CoNiAl$_{2}$(100) slab (space group P2$_{1}$), 13.7 Å slab by r2SCAN -> density of electronic states g(E) within roughly 0.2 eV on either side of the Fermi level 0.610 states/eV per atom